Simulation summary

Within LDA, a neutral Pd-on-Cu antisite (site 3 of 3) in PdCu6 [R-3m] (28-atom cell, Cu-rich) (remark: doubtful: it includes the strain energy of another functional's geometry) is found to have a formation energy of -0.5 eV.
Within HSE06, Sn_Cl^{0} in Cl3RbSn [R-3] (30-atom cell, chemical potentials of the pure elements) (remark: doubtful: it includes the strain energy of another functional's geometry) is found to have a formation energy of 4.6 eV.
V_O^{0} (site 4 of 6) in InO6ScZn3 [R3m] (33-atom cell, chemical potentials of the pure elements) was studied in r2SCAN+rVV10, where its formation energy equals 6.3 eV.
A neutral Al-on-As antisite in InAlAsSb [P3m1] (36-atom cell, from the pure elements) was studied in BEEF-vdW (remark: doubtful), where its formation energy equals 2.3 eV.
V_Zr^{0} in Al4HfZr [F-43m] (24-atom cell, chemical potentials of the pure elements) was studied in MACE-MPA-0 (machine-learned potential), where its formation energy equals 3.0 eV.
Within WC, a neutral Au interstitial in Au4In7Bi [P-43m] (24-atom cell, from the pure elements) (remark: doubtful: it includes the strain energy of another functional's geometry) is found to have a formation energy of 0.7 eV.
V_Mn^{0} (next to 6 Co and 6 Ni) in Co4Mn3Ni5 [Amm2] (24-atom cell, chemical potentials of the pure elements) was studied in PBEsol, where its formation energy equals 2.3 eV.
Within r²SCAN, V_Ba^{0} in Ba2O6ScSn [Fm-3m] (30-atom cell, chemical potentials of the pure elements) is found to have a formation energy of 10.5 eV.
Within PBEsol, a neutral Rh vacancy (site 1 of 2) in Ti2MnFeRh2Al2 [P-4m2] (32-atom cell, from the pure elements) is found to have a formation energy of 3.8 eV.
Within PBEsol, a neutral H interstitial in Sn2Se3 [Cc] (30-atom cell, Se-rich) is found to have a formation energy of 0.3 eV.
V_Al^{0} (5-fold site) in Al2LaPdPt [P4/nmm] (30-atom cell, chemical potentials of the pure elements) was studied in r²SCAN, where its formation energy equals 1.9 eV.
Al_Fe^{0} (site 2 of 2) in AlFe6Ge [P-6m2] (24-atom cell, chemical potentials of the pure elements) was studied in OFR2 (remark: doubtful: it includes the strain energy of another functional's geometry), where its formation energy equals -0.1 eV.
Within MACE-MPA-0 (machine-learned potential), Li_i^{0} in Br6CdCsY [P312] (27-atom cell, chemical potentials of the pure elements) (remark: doubtful: the cell's symmetry or starting geometry may have kept it from a lower structure) is found to have a formation energy of -1.1 eV.
A neutral Si interstitial in Y3AuAl3Si2 [P31m] (27-atom cell, from the pure elements) was studied in r²SCAN, where its formation energy equals 3.1 eV.
Within vdW-DF-cx, V_Sb^{0} (next to 2 Al and 2 Ga) in AlGaSb2 [P-4m2] (48-atom cell, chemical potentials of the pure elements) (remark: doubtful: it includes the strain energy of another functional's geometry) is found to have a formation energy of 3.0 eV.
A neutral N vacancy (next to 1 Al and 3 Nb) in Nb3AlC2N2 [P3m1] (32-atom cell, from the pure elements) was studied in PBEsol, where its formation energy equals 2.5 eV.
V_Co^{0} in CoIrO6Sr3 [R-3c] (44-atom cell, chemical potentials of the pure elements) was studied in PBEsol (remark: doubtful: the run may have ended in a false, metastable or unconverged electronic or spin state), where its formation energy equals 0.5 eV.
Within r²SCAN, V_Li^{0} in Cl6Li2RbY [R-3] (40-atom cell, chemical potentials of the pure elements) (remark: doubtful: it includes the strain energy of another functional's geometry) is found to have a formation energy of 5.5 eV.
Within MACE-MPA-0 (machine-learned potential), V_Al^{0} (next to 10 Al and 2 Ti) in Al7Ti [Fm-3m] (Ti-rich case, periodic cell with 32 atoms) is found to have a formation energy of 0.9 eV.
H_i^{0} in NiPt2Zn [P4/mmm] (32-atom cell, chemical potentials of the pure elements) was studied in PBEsol (remark: doubtful: the cells may be in different spin or electronic states, so their differences needn't come from the stated change), where its formation energy equals 0.2 eV.
Within PET-OMAD-S (machine-learned potential), Rh_Sb^{0} (4-fold site) in GeRh4Sb3Sr2 [P-4m2] (30-atom cell, chemical potentials of the pure elements) is found to have a formation energy of 1.1 eV.
V_Si^{0} (next to 1 Ge and 3 Si) in GeSi3Sn6 [P1] (30-atom cell, chemical potentials of the pure elements) was studied in LDA (remark: doubtful: it includes the strain energy of another functional's geometry), where its formation energy equals 1.3 eV.
V_O^{0} in Ca7In3O2 [Cmmm] (24-atom cell, chemical potentials of the pure elements) was studied in LDA (remark: doubtful: it includes the strain energy of another functional's geometry), where its formation energy equals 7.2 eV.
V_Sc^{0} in BiScZr [I4/mmm] (30-atom cell, chemical potentials of the pure elements) was studied in BEEF-vdW (remark: doubtful: it includes the strain energy of another functional's geometry), where its formation energy equals 1.3 eV.
Within vdW-DF2, V_O^{0} (next to 2 Co) in Ba2Co2LaO8Ta [P4/mmm] (28-atom cell, chemical potentials of the pure elements) (remark: doubtful: it includes the strain energy of another functional's geometry) is found to have a formation energy of 4.3 eV.
A neutral N interstitial in ScTaFe4 [F-43m] (24-atom cell, from the pure elements) was studied in BEEF-vdW (remark: doubtful: it includes the strain energy of another functional's geometry), where its formation energy equals 0.0 eV.
Within PBEsol, V_C^{0} (site 2 of 2) in C3Ge2Si3 [Amm2] (32-atom cell, chemical potentials of the pure elements) is found to have a formation energy of 1.0 eV.
Within HSE06, V_O^{0} (site 7 of 7) in CuGd2O14S2Te2 [P-1] (42-atom cell, chemical potentials of the pure elements) (remark: doubtful: it includes the strain energy of another functional's geometry) is found to have a formation energy of 3.0 eV.
As_i^{0} in As3Ti4 [I-43d] (As-rich case, periodic cell with 28 atoms) was studied in rSCAN (remark: doubtful: it includes the strain energy of another functional's geometry), where its formation energy equals 4.7 eV.
Within HSE06, V_Te^{0} (site 2 of 2) in Ge4SeTe3 [Pm] (32-atom cell, chemical potentials of the pure elements) (remark: doubtful: it includes the strain energy of another functional's geometry) is found to have a formation energy of 2.0 eV.
Within SevenNet-0 (machine-learned potential), a neutral K vacancy (next to 4 K and 6 Tl) in KTl [Cmce] (24-atom cell, Tl-rich) is found to have a formation energy of 0.2 eV.
Li_i^{0} in AlIn3N4 [Pmm2] (32-atom cell, chemical potentials of the pure elements) was studied in r2SCAN+D3(BJ) (remark: doubtful), where its formation energy equals 0.0 eV.